Cs3Pb2Br7 (space group I4/mmm, #139) by r²SCAN+rVV10 => net spin moment 0.0 μ_B/atom
Cs3AuTe (space group Cmc21) by GGA-PBE => net spin moment 0.0 μ_B/atom
YCoAl2 (space group Cmcm) by r²SCAN => net spin moment 0.0 μ_B/atom
ZrCl3 (space group P6_3/mcm, #193) by r²SCAN+rVV10 => net spin moment 0.0 μ_B/atom
Ti2CuAlB5 (space group Cmcm, #63) by r²SCAN => net spin moment 0.0 μ_B/atom
ThO2 (space group Fm-3m) by r²SCAN => net spin moment 0.0 μ_B/atom
BaCuF4 (space group I4/mcm, #140) by r²SCAN+rVV10 => net spin moment 0.0 μ_B/atom
MnSnAs2 (space group I-42d) by r²SCAN => net spin moment 0.0 μ_B/atom